Q: What does LAK on r2SCAN geometries give for an O atom (bonded to 3 In at 2.08 to 2.11 Å) in amorphous InGaZnO_x (In/Ga/Zn molar ratio 2/1/2) (defect-free, quenched sample 2) (remark: such values missed their lab check; a learned potential made the glass; the sign means little, as η is near 1)?
A: The C_Q(¹⁷O) is -3.52 MHz.

Q: What does B2GP-PLYP-D3(BJ)//ωB97X-D3(BJ) give for the removal of one oxygen atom from an isolated ReOF$_2$ molecule to leave ReF$_2$ (remark: not checked against measurements)?
A: The BDE at 0 K is 7.02 eV.

Task: estimate the DD-RSH-CAM result for an interstitial argon atom in HfO$_2$ (hafnium oxide) (Pca2$_1$) (remark: the carriers may be the host's own; a lower state may be missing; the guest may have taken a host atom's site; this method missed its lab check).
Answer: (2+/0) level relative to the valence band maximum 2.38 eV and (2+/0) level's depth below the conduction band minimum 4.72 eV

Q: What does rev-vdW-DF2 with spin-orbit coupling give for a 5-layer stack of BN in Ab Ca Ac Cb Bc stacking (sites lettered from the bottom, anions in capitals) (remark: not checked against measurements)?
A: The theoretical band gap E$_g$ is 4.2 eV.

Q: What does transition-state theory on rev-vdW-DF2//r2SCAN+rVV10 give for the reaction SiH3(NiPr2) → SiH2(NiPr2)* + H* (SiH3(NiPr2) = (diisopropylamino)silane) at a full inhibitor layer of butanethiol (bound by BuSH → C4H9S* + ½ H2; 5.9 per nm²) on clean Mo(110) surface (1.54 nm² cell, gas at 10 Pa) (remark: not checked against measurements; from a constrained structure, not a true saddle; the final products' energy is unknown; the inhibitors move aside, over an unknown barrier; the top may be a constrained point on the way into the layer; with estimated vibrations)?
A: The log10 of the site-normalized net reaction rate in s⁻¹ at 150 °C, with competing channels neglected is -42.5, the log10 of the site-normalized net reaction rate in s⁻¹ at 250 °C, with competing channels neglected is -34.7 and the log10 of the site-normalized net reaction rate in s⁻¹ at 350 °C, with competing channels neglected is -29.4.

Q: What does LAK ΔSCF on r2SCAN geometries give for a Zn atom (neighbours O at 1.90, 1.95, 2.03 and 2.13 Å; nearest metal Zn at 2.71 Å; 2.55 Å from the defect) at interstitial H (charge +1; as a hydroxyl; nearest metals Zn at 2.5 Å, Zn at 2.5 Å, Zn at 2.6 Å, Zn at 2.6 Å and Zn at 2.6 Å) in amorphous In-Zn oxide (In:Zn = 1:3) (remark: not checked against measurements; a learned potential made the glass; includes a lasting rearrangement of the glass; without the cell's charged background, about 0.2 eV higher per unit of positive charge)?
A: The ΔE$_B$(Zn 2p) with respect to the pristine-film Zn average is 0.50 eV.

Task: estimate the transition-state theory on RPBE with r2SCAN+rVV10's prefactor result for Fe_1 on clean TiN(100) (remark: the same calculation in r2SCAN+rVV10 missed its lab check on barriers; the program warned about an electronic state).
Answer: rate constant k$_{hop}$(25 °C) per path, easiest direction 280000 s⁻¹, rate constant k$_{hop}$(100 °C) per path, easiest direction 6.8e+06 s⁻¹, rate constant k$_{hop}$(250 °C) per path, easiest direction 2.6e+08 s⁻¹ and rate constant k$_{hop}$(400 °C) per path, easiest direction 1.9e+09 s⁻¹

Q: What does r2SCAN give for an In atom (neighbours O at 2.08, 2.10, 2.12, 2.13 and 2.22 Å; nearest metal Zn at 2.97 Å; 4.73 Å from the defect) at an O vacancy (charge +1; the missing O was bonded to 3 In; nearest metals In at 2.1 Å, In at 2.1 Å, In at 2.5 Å, Zn at 2.9 Å and In at 3.3 Å) in amorphous InGaZnO_x (In/Ga/Zn molar ratio 4/2/3) (remark: not checked against measurements; a learned potential made the glass; it may ionize in a larger cell; this method's Ga and In couplings were 30 to 70% too small in two measured radicals; the isotropic part lacks core polarization; this form is never the stable one in HSE06)?
A: The isotropic part of the ¹¹⁵In hyperfine tensor is 131 MHz, the smallest-magnitude eigenvalue of the In-115 hyperfine matrix is 128 MHz, the ¹¹⁵In A-tensor principal value (middle by absolute value) is 128 MHz and the largest-magnitude principal value of the ¹¹⁵In hyperfine tensor is 137 MHz.

Q: What does r2SCAN give for H interstitial in amorphous In-Zn-O (In:Zn = 1:1) (charge 0, with H bonded to Zn at 1.72 Å, Zn at 1.87 Å, and 2.23 Å from the nearest O) (remark: a learned potential made the glass)?
A: The Bader charge on H is -0.16 e.

Task: estimate the harmonic transition-state theory on r2SCAN+rVV10//rev-vdW-DF2 result for Rh(C$_2$H$_4$)(PF$_3$)$_2$(a) → Rh(PF$_3$)$_2$(a) + C$_2$H$_4$(a), RhAl(110), Al/Rh termination (remark: the same calculation in rev-vdW-DF2 missed its lab check on barriers; no saddle was found on the path).
Answer: base-10 logarithm of the forward reaction rate constant in s⁻¹ at 200 °C 11.9, base-10 logarithm of the forward reaction rate constant in s⁻¹ at 300 °C 12.5, base-10 logarithm of the forward reaction rate constant in s⁻¹ at 400 °C 13.0 and log10 of the site-normalized backward rate constant in s⁻¹ at unit coverages, 300 °C 6.9

Q: What does r2SCAN give for a Ga atom (bonded to 4 O; 3.82 Å from the defect) at interstitial H (charge +1; as a hydroxyl; nearest metals Ga at 2.3 Å, Zn at 2.5 Å, Ga at 2.5 Å, Ga at 2.5 Å and Zn at 2.8 Å) in amorphous InGaZnO_x (In/Ga/Zn molar ratio 1/4/1) (remark: not checked against measurements; a learned potential made the glass; without the cell's charged background, about 0.2 eV higher per unit of positive charge; with the core hole its sign may differ)?
A: The Ga 1s binding energy shift in the initial-state approximation, relative to the Ga mean in the pristine film is -0.34 eV and the defect-induced initial-state shift in the Ga 1s binding energy of the same atom is 0.09 eV.

Task: estimate the transition-state theory on rev-vdW-DF2//r2SCAN+rVV10 result for the reaction [CH3O3S]* + MoCl5 → Cl* + [CH3O3S]MoCl4 at a full inhibitor layer of methanesulfonic acid (bound by MeSO3H + OH* → CH3SO3* + H2O; 3.6 per nm²), less one molecule per cell, on a-Al$_2$O$_3$ with an OH site density of 7.2 sites/nm² (1.11 nm² cell, gas at 10 Pa) (remark: not checked against measurements; from a constrained structure, not a true saddle; in the adsorbed product the ligand only bridges to the surface; one patch of a glass that a learned potential made; the slab has a lower form; with estimated vibrations).
Answer: log10 of the site-normalized net reaction rate in s⁻¹ at 250 °C, with competing channels neglected -0.7, log10 of the site-normalized net reaction rate in s⁻¹ at 400 °C, with competing channels neglected -0.5 and log10 of the site-normalized net reaction rate in s⁻¹ at 550 °C, with competing channels neglected -0.4